Computed values

When a neutral Ti vacancy in TiSiC2 [R3m] (28-atom cell) is calculated with PBE (remark: doubtful), the net spin moment of the cell is 2 μB.
When triclinic hafnium zirconium oxide (HfZr3O8) [P1] is calculated with RPBE (remark: doubtful: it includes the strain energy of another functional's geometry), the energy of mixing from HfO2 and ZrO2 in the P21/c structure is -0.457 meV/atom.
When rhombohedral Pb4S3Se(11-20) [R-3m] (4.2 Å film) is calculated with PBEsol, the ionization energy is 4.8 eV.
We ran PBE+D4 on the (11-20) surface plane of trigonal cadmium zinc telluride (CdZnTe2) [P3m1] (4.4 Å film) (remark: doubtful: it includes the strain energy of another functional's geometry) and found that its surface energy is 0.3 J/m2.